{"formula": "ScIr5P", "sg": "#123", "xc": "r2SCAN meta-GGA", "colour CIELAB (L*)": 77, "colour CIELAB (a*)": 0.00, "colour CIELAB (b*)": 0.00, "colour CIELAB (C*)": 0.00}